Calculated properties

isolated Sn atom in bulk Ag subjected to −1.5 GPa at 425 °C by PBEsol barriers and modes in the five-frequency model (remark: positive pressure is hydrostatic tension) => log10 of the solute diffusion coefficient in cm²/s -14.28
Y-Mo compound YMo2 (space group Fd-3m), (111) surface plane by PBE => E_vac − EF 2.77 eV